First-principles data

Al₁₁LaRh (P1̄)
functional: DFT-PBEsol
N(E) within ~0.4 eV of EF: 0.414 states/eV per atom

IrMo₃Ta₄ (Pmmm)
functional: DFT-HSE06
N(E) within ~0.4 eV of EF: 0.427 states/eV per atom

Ti2ZrMoTe8, neutral Ti vacancy in a sheet, 24-atom cell
functional: mBEEF
remark: not the ground state
N(E) within ~0.4 eV of EF: 0.440 states/eV per atom
spin polarisation in the vicinity of the Fermi level: 28.22 %
largest local magnetic moment (spin contribution): 1.666 μB

Mn5Si3-type Si₃Y₅
functional: AM05
N(E) within ~0.4 eV of EF: 0.679 states/eV per atom

Zr5P2S4 (R-3m), neutral Zr vacancy (site 3 of 3), 33-atom cell
functional: r2SCAN-L
N(E) within ~0.4 eV of EF: 0.461 states/eV per atom

N₅Ti₂VZr₂ (R3̄m)
functional: DFT-HSE06
remark: doubtful: the cell's symmetry or starting geometry may have kept it from a lower structure
N(E) within ~0.4 eV of EF: 0.365 states/eV per atom

Al₄CoNiRu₂ (P4/mmm)
functional: DFT-HSE06
N(E) within ~0.4 eV of EF: 0.178 states/eV per atom

CaIn₂Zn₄ (I4/mmm)
functional: DFT-PBEsol
remark: doubtful
N(E) within ~0.4 eV of EF: 0.366 states/eV per atom

Co₇Rh₄Ru₃ (P3m1)
functional: MGGAC
N(E) within ~0.4 eV of EF: 1.026 states/eV per atom
spin polarisation in the vicinity of the Fermi level: -20.30 %
largest local magnetic moment (spin contribution): 2.053 μB

Cu₂Zn₃ (Fdd2), point defect V_Zn× (site 1 of 2), 30-atom cell
functional: DFT-PBEsol
remark: doubtful
N(E) within ~0.4 eV of EF: 0.207 states/eV per atom

TiW₇ (P4̄m2), point defect Ag_Ti, 1 in 4
functional: HSE12s
N(E) within ~0.4 eV of EF: 0.513 states/eV per atom

tetragonal N₃Nb₄, point defect Ce_Nb (4-fold site), 5% Ce
functional: DFT-PBEsol
N(E) within ~0.4 eV of EF: 0.469 states/eV per atom

Fe₃IrSc₂ (R3̄m)
functional: DFT-PBEsol
N(E) within ~0.4 eV of EF: 0.911 states/eV per atom
spin polarisation in the vicinity of the Fermi level: -12.49 %
largest local magnetic moment (spin contribution): 1.808 μB

TaMo3S7Te (P3m1)
functional: rVV10
N(E) within ~0.4 eV of EF: 0.260 states/eV per atom

C₆GeSi₅ (Cm), point defect Al_Si (site 4 of 5), 4% Al
functional: HSE06+D3(BJ)
N(E) within ~0.4 eV of EF: 0.054 states/eV per atom

CoGeNi₃Si₃ (R3)
functional: DFT-r2SCAN
N(E) within ~0.4 eV of EF: 0.330 states/eV per atom

AlB₅V₄ (Amm2)
functional: TM
N(E) within ~0.4 eV of EF: 0.446 states/eV per atom

Co3Ni2Cu5 (P3m1), Fe substituting for Cu (site 1 of 5), 20% Fe
functional: PBEsol+SOC
N(E) within ~0.4 eV of EF: 0.885 states/eV per atom
total spin magnetic moment of the cell: 8.331 μB
largest local magnetic moment (spin contribution): 2.365 μB
largest single-atom μ_orb (magnitude): 0.096 μB

As₂Au₂C₄TaZr₇ (Cm), far pair
functional: HISS
N(E) within ~0.4 eV of EF: 0.391 states/eV per atom

CaCoGa₄ (Pmma), point defect V_Co×, 24-atom cell
functional: DFT-r2SCAN
N(E) within ~0.4 eV of EF: 0.297 states/eV per atom

CHf₂Sb (R3̄m), point defect Ge_Sb, 1 in 7
functional: MS1
N(E) within ~0.4 eV of EF: 0.533 states/eV per atom

CoFe₆Ni (R3̄m)
functional: OFR2
N(E) within ~0.4 eV of EF: 0.709 states/eV per atom
spin polarisation in the vicinity of the Fermi level: -44.73 %
largest local magnetic moment (spin contribution): 2.761 μB

CGe₁₅ (P1), point defect Fᵢ×, 32-atom cell
functional: SG4
N(E) within ~0.4 eV of EF: 0.148 states/eV per atom

IrCo9 (P-6m2), Pd substituting for Co (site 1 of 5), 3.7% Pd
functional: optB88-vdW
N(E) within ~0.4 eV of EF: 1.103 states/eV per atom
spin polarisation in the vicinity of the Fermi level: -30.76 %
total spin magnetic moment of the cell: 41.23 μB
largest local magnetic moment (spin contribution): 1.618 μB

Mg2RhIn3 (Pmma)
functional: SCAN
N(E) within ~0.4 eV of EF: 0.315 states/eV per atom

beta-diplatinum silicide, point defect Al_Pt (11-fold site), 5.56% Al
functional: vdW-DF-cx
N(E) within ~0.4 eV of EF: 0.198 states/eV per atom

O₆Sc₃Zr (P2₁/m)
functional: DFT-HSE06
remark: doubtful: the average over energy may be far from the value at the Fermi level itself, and can even change the other way
N(E) within ~0.4 eV of EF: 0.040 states/eV per atom

Ga₄La₂PtZn₃ (P4̄m2), point defect V_Ga× (site 2 of 3), 40-atom cell
functional: DFT-PBEsol
N(E) within ~0.4 eV of EF: 0.498 states/eV per atom

BaCaMg (C2/m), Na substituting for Ca, 1 in 12
functional: DFT-HSE06
N(E) within ~0.4 eV of EF: 0.965 states/eV per atom

Hf10PtSb5 (C2)
functional: BLYP
N(E) within ~0.4 eV of EF: 0.677 states/eV per atom

Mo₂Se₈TaTi (Pmm2), point defect Sb_Mo (site 2 of 2), 1 in 8
functional: DFT-r2SCAN
N(E) within ~0.4 eV of EF: 0.433 states/eV per atom

N₅NbTi₃Zr (R3m)
functional: r2SCAN+D3(BJ)-ATM
N(E) within ~0.4 eV of EF: 0.404 states/eV per atom